First-principles data

According to r2SCAN+D3(BJ), Al2AsPS4Se4 (P2) (1:1 superlattice) (remark: doubtful: it includes the strain energy of another functional's geometry) has a ΔHf of -0.54 eV atom⁻¹.

According to PBE, SrMgZnN2 (P2/m) (1 + 1 superlattice) has a ΔHf of -0.50 eV atom⁻¹.

According to revPBE, AlGaNP (Pm) (1:1 superlattice) (remark: doubtful: it includes the strain energy of another functional's geometry) has a ΔHf of -0.34 eV atom⁻¹.

According to PET-MAD-S 1.6 (machine-learned potential), AsGaIn2P2 (Imm2) has a ΔHf of -0.41 eV atom⁻¹.

According to MACE-MPA-0 (machine-learned potential), AlGa2InSb4 (P3m1) (1:1 superlattice) has a ΔHf of -0.15 eV atom⁻¹.

At the PBEsol level, MgO6SiSnZn (R3) (1:1 superlattice) shows a ΔHf of -2.18 eV atom⁻¹.

According to PBE+D3(BJ), Sb4S2TeSeI4 (Pm) (1 + 1 superlattice) has a ΔHf of -0.47 eV atom⁻¹.

According to PBEsol, Sr4As2O (I4/mmm) has a ΔHf of -1.65 eV atom⁻¹.

According to PBEsol, tungsten mononitride (P63/mmc) has a ΔHf of -0.41 eV atom⁻¹. As measured, WN (phase not stated) has a formation enthalpy of -24 kJ/mol.

According to PET-MAD-S 1.6 (machine-learned potential), BaSrCl4 (P4/mmm) (1 + 1 superlattice) has a ΔHf of -2.92 eV atom⁻¹.

At the PET-OMAD-S (machine-learned potential) level, BInN2 (P3m1) shows a ΔHf of 0.05 eV atom⁻¹.

According to PBE, lanthanum nickel dicarbide (Amm2) has a ΔHf of -0.32 eV atom⁻¹.